DFT results

| Compound | Symmetry | Method | Result |
|---|---|---|---|
| HfFe | Pm-3m, #221 | r2SCAN | density of states at the Fermi level with spin-orbit coupling 0.34 per eV per atom; E_coh with spin-orbit coupling 5.46 eV/atom |
| Pd6Ag5Au | C2/m | r2SCAN | product of resistivity and electron mean free path along the least favourable axis 14.5 ×10⁻¹⁶ Ω m² |
| Ru2Rh2Pt | P-3m1, #164 | r2SCAN | imaginary part of the interband dielectric function at 0.5 eV 192; imaginary part of the interband dielectric function at 0.75 eV 133; imaginary part of the interband dielectric function at 1 eV 75; imaginary part of the interband dielectric function at 1.25 eV 55; imaginary part of the interband dielectric function at 1.5 eV 54; imaginary part of the interband dielectric function at 2 eV 42 |
| Y2Sc2Si2O | I4/mmm | r2SCAN | unscreened free-electron (Drude) plasma energy 2.51 eV; minimum unscreened ħω_p over polarizations 2.25 eV; lowest plasmon excitation energy 14.74 eV; solar energy absorption of an opaque layer 55 %; VLT (10 nm film) 28 %; width of the hyperbolic region 0.00 eV |